First-principles data

initially clean Ge(100)-p(2×2) (asymmetric dimers) with 7.8 F/nm² added, recoil ejection of F from the surface, PKA: outermost F with 1 F–Ge bond to the surface, direction: outward normal, cell: 1.28 nm², temperature: 0 K
functional: DFT-r2SCAN
remark: Bader's method divides the host's own bonds unreliably
average QTAIM charge of the Ge atoms directly bonded to it before the impulse: 1.21 e